trigonal CdMg2O4Zn [#156] (P3m1 ordering, 10% unlike pairs) was studied in DFT-PBE, where its total energy with respect to the P3m1 configuration with 40% unlike-atom pairs equals 2.316 meV/atom.